With HSE06-D3(BJ)//r²SCAN+rVV10 with a ωB97M-V cluster correction, we obtain for the etch step (*O)3Si(NH2) + H2O(g) → (*O)2Si(NH2)(OH) + *OH (H2O breaking the Si-O back bond) on α-cristobalite SiO2(101) with 4.9 single silanols per nm² (1.63 nm² cell) (remark: r2SCAN+rVV10 missed its lab check on barriers) an activation barrier (from the adsorbed state) of 1.77 eV.